- beta-Ga2O3 (C2/m), Nb on Ga's site, on the Ga site with 6 O neighbours at a mean 2.00 Å, net spin 0 μB at charge +2 and 1 μB at charge +1: DD-r²SCAN (remark: such values missed their lab check) emission width at 0 K (electron capture at charge +2) 0.59 eV
- monoclinic HfO₂ (P2₁/c, #14), defect pair of H at an interstitial site and Nb at the Hf position, spin-polarized, total moment 0 μB at charge state 0 and 1 μB at charge state -1: HISS (remark: such values missed their lab check) emission width at 0 K (electron capture at charge 0) 0.56 eV
- rutile TiO₂, Au at the Ti position, net moment 1 μB in the 0 state and 0 μB in the -1 state, metastable atomic configuration in the 0 and -1 states: DFT-HSE06 (remark: one charge is never the lowest (negative U); depends on the cell's size; a lower state was found; such values missed their lab check) emission width at 0 K (electron capture at charge 0) 0.52 eV
- cubic Y2O3 (Ia-3), N on O's site, net spin 1 μB at charge +4 and 2 μB at charge +3, in a metastable form at charge +3: DFT-HSE06 (remark: it has rearranged away from the named sites; one charge is never the lowest (negative U); a lower electronic state was found; the host also self-traps holes; such values missed their lab check) emission width at 0 K (hole capture at charge +3) 0.49 eV
- HfZrO4 (Pc), Cr on Hf's site, net spin 2 μB at charge 0 and 3 μB at charge -1: DFT-HSE06 (remark: such values missed their lab check) emission width at 0 K (electron capture at charge 0) 0.63 eV
- rhombohedral perovskite LaAlO₃, Cu at the Al position, spin-polarized, total moment 1 μB at charge state -1 and 0 μB at charge state -2: DD-r²SCAN (remark: such values missed their lab check) emission width at 0 K (hole capture at charge -2) 0.56 eV
- 4H-SiC, defect pair of H at an interstitial site and a vacant C site, at the k site of C, total magnetic moment 1 μ_B for q = 0 and 0 μ_B for q = -1: DFT-HSE06 (remark: such values missed their lab check) emission width at 0 K (hole capture at charge -1) 0.40 eV
- c-Si, defect pair of a Si self-interstitial and a Zn substitutional, spin-polarized, total moment 0 μB at charge state +2 and 1 μB at charge state +1: DD-r²SCAN (remark: it has rearranged away from the named sites; such values missed their lab check) emission width at 0 K (electron capture at charge +2) 0.05 eV, emission width at 0 K (hole capture at charge +1) 0.05 eV